With rev-vdW-DF2, we obtain for Se3TeW2 in Pm a density of states within about 0.2 eV of the Fermi level of 0.181 states/eV per atom.
With DFT-LDA, we obtain for InMnTi2 in P4/mmm a density of states within about 0.2 eV of the Fermi level of 0.496 states/eV per atom and a mean Fermi velocity of 2.378 10⁵ m/s.